Task: estimate the ωB97M-V/SMD//B3LYP-D4 result for the cleavage of the Si–N bond of the silicon nitride cluster model Si(NHSiH3)3-NH2 by H3PO4 in aqueous solution (3 additional explicit H₂O, etchant at 1 mol L⁻¹, associative reaction path) (remark: this method missed its lab check; ωB97M-V's Si-N barriers are far below those from measured etch rates).
Answer: Gibbs free energy of activation ΔG‡ at 25 °C for the greatest climb from the reactants or any previously reached minimum 23.8 kJ mol⁻¹ and log10 of the Eyring rate constant per bond (s⁻¹) at 25 °C and 1 M etchant 8.6

Task: estimate the r²SCAN-D4/SMD//B3LYP-D4 result for the attack of two HF molecules in water that cleaves the Si–O bond of Si(OH)2F-OSi(OH)3 (a molecular model of SiO2) (3 extra explicit H2O, [preassociated etchant] = 1 M, associative mechanism) (remark: this method missed its lab check).
Answer: Gibbs free energy of activation ΔG‡ at 25 °C for the greatest climb from the reactants or any previously reached minimum 30.2 kJ mol⁻¹ and log10(k_Eyring/s⁻¹) per bond at 25 °C with 1 mol/L pre-associated etchant 7.5

Q: What does ωB97M-V/C-PCM//B3LYP-D4 give for the aqueous cleavage of the Si-O bond of SiF3-OSi(CH3)3 (a cluster model of a silylated oxide or low-k film) by HF (3 additional explicit H₂O, etchant at 1 mol L⁻¹, associative reaction path) (remark: this method missed its lab check)?
A: The Gibbs free energy of activation ΔG‡ at 25 °C for the greatest climb from the reactants or any previously reached minimum is 62.0 kJ mol⁻¹ and the log10 of the Eyring rate constant per bond (s⁻¹) at 25 °C and 1 M etchant is 1.9.

Q: What does ωB97M-V/C-PCM//B3LYP-D4 give for the aqueous cleavage of the Si-O bond of Si(OH)3-OHf(OH)3 (a cluster model of a silicate of Hf) by OH⁻ (3 further explicit waters, etchant at 1 mol/L, associative path) (remark: this method missed its lab check; the metal has fewer neighbors than in many solids, so may react far more easily than its film; the metal may hold too few waters; forms with a further bridge, which can be much lower, were left out)?
A: The Gibbs free energy of activation ΔG‡ at 25 °C for the greatest climb from the reactants or any previously reached minimum is 80.8 kJ mol⁻¹ and the log10 of the Eyring rate constant per bond (s⁻¹) at 25 °C and 1 M etchant is -1.4.

Q: What does PBE0-D3(BJ)/SMD//B3LYP-D4 give for the aqueous cleavage of the B-O bond of B(OH)2-OPO(OH)2 (a cluster model of borophosphosilicate glass) by HF with H3O⁺ (3 extra explicit H2O, [preassociated etchant] = 1 M, associative mechanism) (remark: this method missed its lab check)?
A: The Gibbs free energy of activation ΔG‡ at 25 °C for the greatest climb from the reactants or any previously reached minimum is 37.3 kJ mol⁻¹ and the log10(k_Eyring/s⁻¹) per bond at 25 °C with 1 mol/L pre-associated etchant is 6.3.

Q: What does PBE0-D3(BJ)/SMD//B3LYP-D4 give for the aqueous cleavage of the B-N bond of B(OH)2-NHB(NH2)2 (a cluster model of boron nitride) by HF (3 added explicit waters, c(etchant) = 1 mol/L, associative path instead of the lowest path located) (remark: this method missed its lab check)?
A: The Gibbs free energy of activation ΔG‡ at 25 °C for the greatest climb from the reactants or any previously reached minimum is 52.7 kJ mol⁻¹.

Q: What does ωB97M-V/SMD//B3LYP-D4 give for Si–Ge bond cleavage in SiH2(GeH3)-GeH3 (SiGe cluster model) by HF2⁻ and NH4⁺ in aqueous solution (extra explicit H2O: 3, etchant: 1 mol/L, preassociated, mechanism: associative, path: alternative to lowest found) (remark: this method missed its lab check; ωB97M-V's barriers for Ge and SiGe are far above those from measured etch rates)?
A: The Gibbs free energy of activation ΔG‡ at 25 °C for the greatest climb from the reactants or any previously reached minimum is 92.9 kJ mol⁻¹.

Q: What does LC-ωPBE-D3(BJ)/SMD//B3LYP-D4 give for aq. HO2⁻ oxidation of GeH2(SiH3)-SiH3 (Ge-Si bond, cluster model for SiGe) (oxidation via a stepwise pathway, no additional explicit solvent water, etchant at 1 M) (remark: this method missed its lab check; with so few waters the separated reactants lie too high, so the etchant seems too reactive; ωB97M-V's barriers for Ge and SiGe are far above those from measured etch rates)?
A: The largest free energy barrier at 25 °C measured from the reactants or any preceding on- or off-pathway minimum is 43.8 kJ mol⁻¹ and the log10 of the Eyring rate constant per bond (s⁻¹) at 25 °C and 1 M etchant is 5.1.